Calculated properties

Q: What does r2SCAN give for Sn-site Nb (site 1 of 2) in SnSi3C2Ge2 in Pm, No. 6 (1 in 4)?
A: The lattice constant a is 6.255 Å, the lattice constant b is 3.590 Å, the lattice constant c is 12.01 Å, the mean distance from the doped site to its 3 nearest neighbours is 2.128 Å and the change in volume per atom is -0.692 %.

Task: estimate the r2SCAN result for Te-site As (site 1 of 4) in Sn3Ge4S3Te4 in Cm, No. 8 (25% As).
Answer: lattice constant a 7.846 Å, lattice constant b 4.055 Å, lattice constant c 23.33 Å, mean distance from the doped site to its 6 nearest neighbours 2.915 Å and change in volume per atom -4.471 %

Q: What does r2SCAN give for Nb-site Sb in niobium sulfide Nb3S4 in P6_3/m, No. 176 (1 in 12)?
A: The lattice constant a is 9.688 Å, the lattice constant c is 3.438 Å, the mean distance from the doped site to its 8 nearest neighbours is 2.852 Å and the change in volume per atom is 4.634 %.

Q: What does r2SCAN give for Rh-site Cr in CsCl-type RhIn in Pm-3m, No. 221 (1 in 16)?
A: The lattice constant a is 3.211 Å, the mean distance from the doped site to its 8 nearest neighbours is 2.829 Å and the change in volume per atom is 0.676 %.

Task: estimate the r2SCAN result for Sb substituting for Nb in TiNbCN in I41md (1 in 8).
Answer: lattice constant a 4.392 Å, lattice constant c 8.815 Å, mean distance from the doped site to its 6 nearest neighbours 2.219 Å and change in volume per atom 1.743 %

Task: estimate the r2SCAN result for AgCu3Al12 intermetallic in Fmmm, No. 69.
Answer: lattice constant a 5.584 Å, lattice constant b 5.586 Å and lattice constant c 30.80 Å

Task: estimate the HSE06 result for Cd4Zn4S5Te3 in P3m1, No. 156.
Answer: lattice constant a 4.183 Å and lattice constant c 27.49 Å

Task: estimate the r2SCAN result for Sr3Au2Al7 in C2/m.
Answer: lattice constant a 10.03 Å, lattice constant b 5.792 Å and lattice constant c 9.581 Å

Q: What does r2SCAN give for Se-site P (site 4 of 4) in lead tin selenide Pb5Sn2Se7 in C2/m, No. 12 (1 in 14)?
A: The lattice constant a is 7.450 Å, the lattice constant b is 30.55 Å, the lattice constant c is 4.287 Å, the mean distance from the doped site to its 6 nearest neighbours is 2.911 Å and the change in volume per atom is -1.247 %.

Task: estimate the r2SCAN result for Cd substituting for Cu in LaCuO3 in R-3c (12.5% Cd).
Answer: lattice constant a 5.550 Å, lattice constant c 13.28 Å, mean distance from the doped site to its 6 nearest neighbours 2.151 Å and change in volume per atom 3.077 %

Task: estimate the r2SCAN result for Sn-site Pb in Cd2SnGeP4 in I-4, No. 82 (1 in 4).
Answer: lattice constant a 5.857 Å, lattice constant c 11.27 Å, mean distance from the doped site to its 4 nearest neighbours 2.603 Å and change in volume per atom 0.752 %

Q: What does r2SCAN give for the titanium copper antimonide Ti5CuSb3 in P6_3/mcm, No. 193?
A: The lattice constant a is 8.145 Å and the lattice constant c is 5.477 Å.
Experiment gives it a = 8.02, c = 5.515 Å (Hf5Sn3Cu type).

Q: What does r2SCAN give for Ba-site Ca (next to 8 As and 6 Pd) in barium palladium arsenide Ba2Pd3As3 in Immm, No. 71 (1 in 8)?
A: The lattice constant a is 4.446 Å, the lattice constant b is 4.483 Å, the lattice constant c is 36.03 Å, the mean distance from the doped site to its 14 nearest neighbours is 3.351 Å and the change in volume per atom is -1.606 %.

Task: estimate the r2SCAN result for NbNiAs in Pnma.
Answer: lattice constant a 6.313 Å, lattice constant b 3.698 Å, lattice constant c 7.264 Å, density 8.874 g/cm³, mean distance to the nearest neighbour 2.456 Å and shortest distance between two atoms 2.343 Å

Q: What does r2SCAN give for Y-site Ca in C14 YOs2 (25% Ca)?
A: The lattice constant a is 5.271 Å, the mean distance from the doped site to its 16 nearest neighbours is 3.153 Å and the change in volume per atom is -0.246 %.

Q: What does r2SCAN give for Ge-site Bi in Zr3Ti3Ge2Si in P31m, No. 157 (1 in 12)?
A: The lattice constant a is 7.063 Å, the lattice constant c is 3.780 Å, the mean distance from the doped site to its 9 nearest neighbours is 2.909 Å and the change in volume per atom is 1.100 %.